Calculated properties

Ba2 O4 Pb1 Pd1 in I4/mmm; MACE-MPA-0 (machine-learned potential); formation enthalpy: -1.8 eV atom⁻¹
Cd1 Hg1 S1 Te3 Zn2 in Amm2; r²SCAN; volume: 29 Å^3/atom
Au1 B1 Ni3 Y1 in P3̄1m; HSE03; density of states N(E) averaged over approximately EF ± 0.4 eV: 0.359 states/eV per atom
Ag4 Ti1 V2 in I4mm; PBEsol; net spin moment: 0.4 μB/atom
O4 Pb1 Sr3 in Pm3̄m; SevenNet-0 (machine-learned potential); formation enthalpy: -2.3 eV atom⁻¹
Ti2Mo4Si5 in C2/c, Al substituting for Si (next to 6 Mo, 3 Si and 1 Ti), 1 in 20; BEEF-vdW; density of states N(E) averaged over approximately EF ± 0.4 eV: 0.629 states/eV per atom
As1 Mo1 Ni1(101̄0) surface in P6̄2m, 15.5 Å film; r2SCAN+rVV10; electron work function: 4.3 eV
Cr1 Fe1 Si1 V1(110) surface in F4̄3m, 6.0 Å film; SevenNet-0 (machine-learned potential); surface formation energy: 2.2 J/m²
As1 La4 S2 Sn1 in P2/m, Si_{As} defect, 1 in 4; HISS; density of states N(E) averaged over approximately EF ± 0.4 eV: 0.225 states/eV per atom
As1 Au2 Ba2 Sn1 in P6̄m2; HSE12s (remark: doubtful); density of states N(E) averaged over approximately EF ± 0.4 eV: 0.376 states/eV per atom
LuB2C2 in P4/mbm; PBEsol; calculated band gap: 0.0 eV; vs expt.: LuB2C2 (phase not stated): band gap 0 eV (a metal, no gap)
S1 Se3 Te2 Y4 in C2; PBEsol; formation enthalpy: -1.8 eV atom⁻¹